Simulation summary

the reaction Mo(acac)2* + O* → Mo(acac)* + CH3C(O)2CHC(CH3)O* on Mo(321), acac: acetylacetonate by rev-vdW-DF2 (remark: this method missed its lab check; a much lower path may exist; only an estimate, as no saddle converged) → barrier height from the separately adsorbed reactants 2.46 eV
monoclinic InGaZnO₄ (P2/m), point defect Zn_Ga, ordered cations, ground-state configuration in each charge state by DFT-HSE06 (remark: the supercell may bias an open shell's anisotropy; not checked against measurements) → lowest principal value of the elastic dipole tensor for q = +1, EF = E_VBM (positive = expansive) 5.5 eV, intermediate principal value of the elastic dipole tensor (positive = expansive) for charge state +1, Fermi level at the VBM 7.5 eV, most positive principal value of the elastic dipole tensor for charge state +1, Fermi level pinned at the VBM (positive for an expansive defect) 8.9 eV
metathesis reaction SiHCl₃ + SiH₃N(CH₃)₂ → SiHCl₂N(CH₃)₂ + SiH₃Cl in the gas phase by transition-state theory with Eckart tunneling on CCSD(T)//ωB97X-D3(BJ) (remark: not checked against measurements; part of the path wasn't followed, so the barrier may be higher) → common logarithm of the high-pressure limiting rate coefficient in cm³ molecule⁻¹ s⁻¹ at 100 °C -23.9, common logarithm of the high-pressure limiting rate coefficient in cm³ molecule⁻¹ s⁻¹ at 200 °C -22.3, common logarithm of the high-pressure limiting rate coefficient in cm³ molecule⁻¹ s⁻¹ at 300 °C -21.1, common logarithm of the high-pressure limiting rate coefficient in cm³ molecule⁻¹ s⁻¹ at 400 °C -20.3
the gas-phase dissociative ionization e⁻ + BFCl2 → BCl2 + F⁺ + 2 e⁻ by r2SCAN-D4//ωB97X-D3(BJ) (remark: not checked against measurements) → thermochemical threshold at 0 K 24.44 eV